{"compound": "HfTa4Nb5", "space_group": "P4/mmm", "method": "HSE06 hybrid DFT", "density of states within about 0.2 eV of the Fermi energy [states/eV per atom]": 1.183}
{"compound": "Cr3Si-type triniobium aluminide", "method": "DFT (PBEsol)", "density of states within about 0.4 eV of the Fermi energy [states/eV per atom]": 1.256}
{"compound": "(100)-oriented tetragonal titanium chromium nitride TiCrN surface", "space_group": "P4/nmm, #129", "system": "7.3 Å film", "method": "r2SCAN meta-GGA", "remark": "doubtful", "E_vac − E_F [eV]": 3.66}
{"compound": "tetragonal lanthanum manganese platinum silicide La2MnPt4Si3", "space_group": "P-4m2, #115", "system": "neutral lanthanum self-interstitial, 30-atom cell, from the pure elements", "method": "r2SCAN meta-GGA", "remark": "not the ground state; doubtful: this method may have relaxed the cell to another structure than the given one", "ΔE_f [eV]": 3.55}
{"compound": "Zn3S2Se", "space_group": "P31m", "system": "(10-10) surface, 5.8 Å film", "method": "r2SCAN+SOC", "ionization potential [eV]": 6.37}
{"compound": "majindeite (Mo3Mg2O8)", "system": "magnesium-site tellurium (4-fold site), 1 in 4", "method": "AM05", "remark": "doubtful: it includes the strain energy of another functional's geometry", "substitution energy [eV]": 7.70}
{"compound": "monoclinic neodymium yttrium sulfide NdY3S6", "space_group": "P2_1/m, #11", "method": "PBEsol+SOC", "largest local magnetic moment (spin contribution) [μ_B]": 2.860, "largest orbital moment magnitude on any atom [μ_B]": 1.782}
{"compound": "Co2NiCu", "space_group": "I-4m2", "method": "EAM (force field)", "remark": "without LO-TO splitting", "maximum zone-center phonon frequency (no LO-TO splitting) [cm-1]": 310}
{"compound": "CaRhSi", "space_group": "P4/nmm", "system": "(100) surface, 4.1 Å film", "method": "DFT (PBEsol)", "E_vac − E_F [eV]": 3.36}
{"compound": "hexagonal hafnium aluminum arsenide Hf6AlAs2", "space_group": "P-62m, #189", "method": "DFT (PBEsol)", "volume [Å3/atom]": 19.0}
{"compound": "rhombohedral Ti4HfC2N3", "space_group": "R3m, #160", "method": "HSE06 hybrid DFT", "density of states within about 0.4 eV of the Fermi energy [states/eV per atom]": 0.261}
{"compound": "Ba2FeCu3Ga10", "space_group": "Cm", "method": "DFT (PBEsol)", "density of states within about 0.4 eV of the Fermi energy [states/eV per atom]": 0.392, "mixing energy relative to BaFe2Ga5 and BaCu2Ga5 in the Immm structure [meV per atom]": -12.14}
{"compound": "(110)-oriented tetragonal Fe-Co-Ni compound Fe3CoNi surface", "space_group": "P4mm, #99", "system": "5.2 Å film", "method": "DFT (PBEsol)", "E_vac − E_F [eV]": 4.72}
{"compound": "VCo", "space_group": "Pm-3m", "method": "DFT (PBEsol)", "magnetic moment [μ_B/atom]": 0.92}
{"compound": "(100)-oriented tetragonal Mg-La-Pd-Al compound MgLaPd2Al surface", "space_group": "P4/nmm, #129", "system": "10.7 Å film", "method": "DFT (PBEsol)", "E_vac − E_F [eV]": 3.52}
{"compound": "tetragonal Ca-Ag-Zn compound CaAg2Zn2", "space_group": "I4/mmm, #139", "method": "r2SCAN meta-GGA", "unit-cell parameter a [Å]": 4.225, "unit-cell parameter c [Å]": 11.20, "calculated density [g/cc]": 6.422, "⟨d_NN⟩ [Å]": 2.679, "shortest nearest-neighbor distance [Å]": 2.449}
{"compound": "monoclinic beryllium arsenide BeAs2", "space_group": "C2/c, #15", "system": "arsenic-site antimony (site 2 of 5), 1 in 16", "method": "LAK", "remark": "doubtful: it includes the strain energy of another functional's geometry", "substitution energy [eV]": 0.53}
{"compound": "RuRh3Al8", "space_group": "Immm", "method": "r2SCAN meta-GGA", "E_f [eV/atom]": -0.81}
{"compound": "cubic Sr-Ca-Ir compound Sr2Ca6Ir", "space_group": "Fm-3m, #225", "system": "calcium-site zirconium, 1 in 24", "method": "BEEF-vdW", "remark": "doubtful: it includes the strain energy of another functional's geometry", "substitution energy [eV]": 1.21}
{"compound": "Sc5Ir4Ga", "space_group": "P4/mmm", "method": "PET-OMAD-S (machine-learned potential)", "volume [Å3/atom]": 16.6}
{"compound": "CaC6", "space_group": "R-3m", "system": "(10-10) surface, 3.7 Å film", "method": "DFT (PBEsol)", "E_vac − E_F [eV]": 4.57}
{"compound": "(110)-oriented monoclinic indium telluride In2Te surface", "space_group": "C2/m, #12", "system": "8.2 Å film", "method": "DFT (PBEsol)", "E_vac − E_CBM [eV]": 4.25}
{"compound": "monoclinic ordered Hf0.25Ti0.75Ge0.5Si1.5", "space_group": "C2, #5", "system": "germanium-site antimony (10-fold site), 1 in 6", "method": "SOGGA11", "density of states within about 0.4 eV of the Fermi energy [states/eV per atom]": 0.346}
{"compound": "monoclinic aluminum arsenate", "space_group": "P2_1, #4", "method": "DFT-LDA", "electron effective mass m* [m_e]": 0.55}
{"compound": "Ta2O5", "space_group": "Cmmm", "system": "neutral P interstitial, 28-atom cell", "method": "r2SCAN meta-GGA", "calculated largest energy gap near the Fermi level [eV]": 1.643, "calculated HOMO-LUMO gap [eV]": 0.000, "measured": "undoped Ta2O5 (phase not stated): band gap 4.1 eV (approximate value)"}
{"compound": "trigonal sodium thorium arsenide Na2ThAs2", "space_group": "P-3m1, #164", "system": "neutral arsenic vacancy, 45-atom cell", "method": "HSE06 hybrid DFT", "remark": "doubtful", "net μ_spin per cell [μ_B]": 0.490, "largest local magnetic moment (spin contribution) [μ_B]": 0.022}
{"compound": "tetragonal lanthanum platinum indium silicide La2Pt3InSi4", "space_group": "P-4m2, #115", "system": "neutral antisite platinum on the silicon sublattice (site 2 of 3), 30-atom cell, from the pure elements", "method": "SOGGA", "remark": "doubtful: it includes the strain energy of another functional's geometry", "ΔE_f [eV]": 1.42}
{"compound": "triclinic tungsten chromium boride W3CrB4", "space_group": "P1, #1", "system": "boron-site gallium (site 4 of 4), 1 in 16", "method": "DFT (PBEsol)", "density of states within about 0.4 eV of the Fermi energy [states/eV per atom]": 0.425}
{"compound": "(110)-oriented tetragonal ordered MgS0.5Se0.5 surface", "space_group": "I-42d, #122", "system": "6.1 Å film", "method": "HSE06 hybrid DFT", "calculated minimum direct band gap [eV]": 3.769}
{"compound": "hexagonal Y-Pd-Al compound YPd2Al", "space_group": "P6_3/mmc, #194", "system": "neutral antisite yttrium on the aluminum sublattice, 32-atom cell", "method": "DFT (PBEsol)", "density of states within about 0.4 eV of the Fermi energy [states/eV per atom]": 0.539}
{"compound": "monoclinic molybdenum tantalum arsenide MoTaAs3", "space_group": "C2/m, #12", "method": "DFT (PBEsol)", "volume [Å3/atom]": 17.8}
{"compound": "triclinic Sn4Sc4Mg4PN11", "space_group": "P1, #1", "system": "middle pair", "method": "DD-r2SCANH", "remark": "doubtful: the cells may differ in a second way, such as a distortion that only some of them made, so their differences needn't come from the stated change", "calculated largest energy gap near the Fermi level [eV]": 3.267, "calculated HOMO-LUMO gap [eV]": 3.267}